Simulation summary

Calculations on orthorhombic SrBiAs (space group Cmcm, No. 63) with MS-B86bl yield a DOS near EF (about ±0.2 eV) of 0.354 states/eV per atom.